Simulation summary

Crystal; Space group; Method; Result; measured
Li5Lu3HfPt12Be49Zn2; Pmm2; DFT (r2SCAN); "density 8.28 g/cm³; decomposition energy (negative if stable) 32 meV/atom; cohesive energy 4.43 eV/atom"; -
ordered W0.5Mo0.5B2; R3m; DFT (r2SCAN); "density 9.80 g/cm³; decomposition energy (negative if stable) 11 meV/atom; cohesive energy 6.79 eV/atom; Fermi-level density of states 0.31 per eV per atom"; -
CaPtSi; P2_13; DFT (r2SCAN); "density 6.85 g/cm³; decomposition energy (negative if stable) -34 meV/atom; cohesive energy 5.22 eV/atom; Fermi-level density of states 0.18 per eV per atom"; -
Sc2H2S; P6_3/mmc; DFT (r2SCAN); "density 3.28 g/cm³; decomposition energy (negative if stable) -19 meV/atom; Fermi-level density of states 0.25 per eV per atom"; -
HgBe4TeSe3; P3m1; DFT (r2SCAN); "density 5.48 g/cm³; decomposition energy (negative if stable) 79 meV/atom; cohesive energy 3.48 eV/atom"; -
ScPt2Sn; Fm-3m; DFT (r2SCAN); "density 12.98 g/cm³; decomposition energy (negative if stable) 97 meV/atom; cohesive energy 5.59 eV/atom; Fermi-level density of states 0.47 per eV per atom"; -
LiMg2SbP; Immm; rev-vdW-DF2; "density 3.00 g/cm³; decomposition energy (negative if stable) 124 meV/atom; Fermi-level density of states 0.10 per eV per atom"; -
NOF; Pnma; r2SCAN+rVV10; "density 2.08 g/cm³; decomposition energy (negative if stable) -11 meV/atom; cohesive energy 3.35 eV/atom"; NOF (solid): density 1.719 g/cm³
CaNiCuP2; P4/nmm; DFT (r2SCAN); "density 5.06 g/cm³; decomposition energy (negative if stable) -9 meV/atom; cohesive energy 4.29 eV/atom; Fermi-level density of states 0.23 per eV per atom"; -
CsK2P; P6_3mc; r2SCAN+rVV10; "density 2.67 g/cm³; decomposition energy (negative if stable) 21 meV/atom; cohesive energy 1.88 eV/atom"; -
CaLa2Cu2ZnSb4; I-42d; DFT (r2SCAN); "density 6.80 g/cm³; decomposition energy (negative if stable) 54 meV/atom; cohesive energy 3.78 eV/atom"; -
V4CN3; P-6m2; DFT (r2SCAN); "density 6.19 g/cm³; decomposition energy (negative if stable) 112 meV/atom; cohesive energy 6.14 eV/atom; Fermi-level density of states 0.44 per eV per atom"; -
AgInSiTe4; I-4; DFT (r2SCAN); "density 5.55 g/cm³; decomposition energy (negative if stable) -3 meV/atom; cohesive energy 2.98 eV/atom"; -
ordered CuGa0.5Al1.5; P-4m2; DFT (r2SCAN); "density 4.91 g/cm³; decomposition energy (negative if stable) 3 meV/atom; cohesive energy 3.75 eV/atom; Fermi-level density of states 0.27 per eV per atom"; -
marcasite FeTe2; Pnnm; DFT (r2SCAN); "density 8.12 g/cm³; decomposition energy (negative if stable) 25 meV/atom; cohesive energy 3.13 eV/atom"; density 8.094 g/cm³ (frohbergite, X-ray), cohesive energy 3.02 eV per atom (atomization enthalpy at 298 K, from formation enthalpy)
ZnSi3ON4; C2/m; DFT (r2SCAN); "density 3.65 g/cm³; decomposition energy (negative if stable) 86 meV/atom; cohesive energy 5.52 eV/atom"; -